First-principles data

- on Ru(0001), the step Ru(cyclo-CH₂CHCHCHCHCH)(CO)₃(a) → Ru(CO)₃(a) + cyclo-CH₂CHCHCHCHCH(a): rev-vdW-DF2 (remark: the saddle is mainly another motion than the bond's breaking) r(Ru···C) of the scissile bond in the transition structure 2.49 Å, abs(ν_imag) at the TS, rigid slab 61 cm⁻¹, net QTAIM charge on the adsorbate in the transition state -0.79 e, ΔE_ZPE‡ for the forward reaction -0.01 eV
- reaction Ru(CH3C(CH)C(CH2)CH3)(CO)3* → Ru(CO)3* + CH3C(CH)C(CH2)CH3* on Ru/Si-terminated CsCl-type RuSi(110): rev-vdW-DF2 (remark: the barrier may be too low, as DFT didn't follow the whole path) r(Ru···C) of the scissile bond in the transition structure 2.86 Å, abs(ν_imag) at the TS, rigid slab 38 cm⁻¹, net QTAIM charge on the adsorbate in the transition state -0.95 e, ΔE_ZPE‡ for the forward reaction -0.01 eV